Simulation summary

PBEsol ΔSCF on r²SCAN+rVV10 geometries run on Ru(0001), with a full layer of H in fcc hollows, C atom (in C3H2CoNO4; bonded to O and Co; one of 3 alike) of reacted Co(CO)3(NO) (turned into C3HCoNO4 (with H from the slab, on H and Ru)), coverage 0.99 per nm² (remark: not checked against measurements; other products may be lower) finished: binding-energy shift ΔEb of the C 1s photoemission peak after adding the work function of the surface without adsorbates, taking C attached to O and Co in gas-phase Co(CO)3(NO) as zero = -2.36 eV
r²SCAN + Landauer transport run on asymmetric 33.6° grain boundary (-2 -13 5)/(-3 -3 2) (Σ33) in CsCl-type ScAl (remark: this method missed its lab check on pure metals' clean boundaries; a lower structure may exist; may depend on the cell's size; a form of nearly equal energy has another resistance) finished: AR = 4.29 fΩ m², 1 − T̄ (T̄ = mean electron transmission probability) = 62.1 %, conductance per area from the Landauer formula = 0.1447 ×10¹⁵ S/m²
CCSD(T)//PBE0-D3(BJ) run on the gas-phase reaction GaCpMe2 → GaMe2 + Cp (remark: not checked against measurements) finished: bond-breaking enthalpy at 298 K = 297.2 kJ/mol
ωB97M-V/SMD//B3LYP-D4 run on hydrolysis of the Ge–Ge bond in the SiGe cluster model Ge(GeH3)(SiH3)(OH)-GeH3 in aqueous solution, model with 3 extra explicit waters, reacting directly in pure water without forming an adduct (remark: this method missed its lab check; the change with temperature is unreliable; ωB97M-V's barriers for Ge and SiGe are far above those from measured etch rates) finished: activation free energy at 80 °C (largest rise from the reactants or any earlier minimum) = 153.9 kJ/mol, lg(k/s⁻¹) per bond from Eyring theory in pure H2O at 80 °C = -9.9, activation free energy at 160 °C (largest rise from the reactants or any earlier minimum) = 167.0 kJ/mol, lg(k/s⁻¹) per bond from Eyring theory in pure H2O at 160 °C = -7.2
HSE run on HZO (HfZrO4) (Pc, no. 7), Fe atom occupying a Hf lattice site (Fe_Hf), polar orthorhombic phase, Hf and Zr in alternate (001) planes, charge -1, spin 5/2, about C1 symmetry, nucleus: O with 1 Fe at 2.01 Å and 2 Zr at 2.02 to 2.15 Å, 2.01 Å from the atom with the most spin finished: principal component of A(¹⁷O) with the smallest absolute value = -8.44 MHz, ¹⁷O principal hyperfine coupling constant (middle by magnitude) = -9.58 MHz, largest-magnitude principal value of the ¹⁷O hyperfine tensor = -18.6 MHz, core contribution to the ¹⁷O Fermi contact term = 3.31 MHz
HSE run on polar orthorhombic (Pca21) Hf0.5Zr0.5O2 with Sc on 12.5% of the cation sites and Ta on 12.5% of the cation sites, fully relaxed, single Hf12Zr12Sc4Ta4O64 SQS (remark: not checked against measurements) finished: a-axis lattice parameter = 5.239 Å, b lattice parameter = 5.016 Å, lattice constant c = 5.051 Å
r²SCAN run on amorphous InGaZnO4, O atom (bonded to 2 Ga and 2 Zn; 2.69 Å from the defect) at an O vacancy holding two H (charge 0; as two H on metals; the missing O was bonded to 2 In, 1 Ga and 1 Zn; nearest metals Ga at 2.1 Å, In at 2.2 Å, Zn at 2.3 Å, In at 2.5 Å and Zn at 3.2 Å) (remark: not checked against measurements; a learned potential made the glass; with the core hole its sign may differ) finished: initial-state O 1s binding energy relative to the average for oxygen in the defect-free film = 0.26 eV, change in the atom's initial-state O 1s binding energy on introducing the defect = -0.18 eV
r²SCAN+rVV10 run on organosilicate glass (SiCOH) with 25% of its bridges as Si-CH2-Si (Si32C16O48H32 model), reaction Si-O + H2O → Si-OH + H-O of one molecule with one Si-O bond, at a typical Si–O–Si linkage of 144°, breaking bond 1.63 Å, target Si bonded to 4 O, leaving O to 2 Si (remark: the glass is a bond-switching model) finished: zero-point shift in the energy of the molecular precursor state at the bond (free gas and empty glass as reference) = 0.06 eV, reaction-energy zero-point correction ΔZPE (free gas and pristine glass as reference) = 0.11 eV
optB88-vdW//rev-vdW-DF2 run on decomposition of surface-bound CNH to surface-bound CN and hydrogen adatom on Ir(111) (remark: not checked against measurements) finished: ΔEr (each adsorbed species calculated separately) = 0.46 eV
harmonic transition-state theory on RPBE//rev-vdW-DF2 run on dissociation of adsorbed CHOH into adsorbed COH and an adsorbed H atom on Si-terminated PtSi(011) (axes b < a < c) finished: log10 of the rate constant of the forward reaction in s⁻¹ at 200 °C = -3.0, log10 of the rate constant of the forward reaction in s⁻¹ at 300 °C = -0.2, log10 of the rate constant of the forward reaction in s⁻¹ at 400 °C = 1.7
r²SCAN run on substitutional Sb on Si sites at the (111) twin boundary of MnP-type NiSi, replacing Si at the most compressed boundary site, coverage of one solute atom per 1.14 nm² (remark: not checked against measurements) finished: ΔE_seg from a substitutional site in bulk NiSi (negative = attractive) = -0.01 eV
r²SCAN run on rearranged form of amorphous SiO2 with F, one impact of a neutral 15 eV Ar atom, incident along the normal, on a line that passes 0.56 Å from F 1.4 Å below the top and 0.92 Å from Si 2.3 Å below the top, slab at 0 K, at the moment of the greatest force on the projectile (remark: not checked against measurements; one trajectory, not a mean; a learned potential made the glass) finished: relative potential energy (reference: substrate at rest, projectile far from the surface) = 5.43 eV
r²SCAN+rVV10//rev-vdW-DF2 run on SiClCH3* on Ni(111) (remark: the same calculation in rev-vdW-DF2 missed its lab check) finished: formation energy (gas-phase reference states: CH4, SiH4, HCl, H2) = -2.16 eV
r²SCAN+rVV10 run on polar Pca2₁ phase of ZrO2 with 6.25 cat.% Al and compensating vacancies on 1.56% of O sites, (001) film, biaxial strain ε = +1%, one quasi-random cation arrangement in a Zr30Al2O63 cell finished: mean Born dynamical charge of Al = 3.36 e, mean Born dynamical charge of Zr = 5.32 e, mean Born dynamical charge of O = -2.64 e
r²SCAN+rVV10 run on amorphous HfO2 surface bearing 6.7 OH groups per nm², reaction benzaldehyde → benzaldehyde* (bound by its C and its O), lateral cell area: 1.19 nm² (remark: one patch of a glass that a learned potential made) finished: C–O separation at the saddle point for the bond that forms = 1.81 Å, O–Hf separation at the saddle point for the bond that forms = 2.16 Å, lower bound on ν_imag of the transition state = 208 cm^-1, zero-point vibrational energy (ZPVE) correction to the transition-state energy vs separated reactants = 0.04 eV
PBE0-D3(BJ)/SMD//B3LYP-D4 run on the aqueous cleavage of the Si-N bond of Si(NH2)2(OH)-NHSiH3 (a cluster model of silicon nitride) by H2O2 (keeping its O-O bond), 3 further explicit waters, etchant at 1 mol/L, an alternative to the lowest path found, associative path (remark: this method missed its lab check; ωB97M-V's Si-N barriers are far below those from measured etch rates) finished: activation free energy at 25 °C (largest rise from the reactants or any earlier minimum) = 58.0 kJ/mol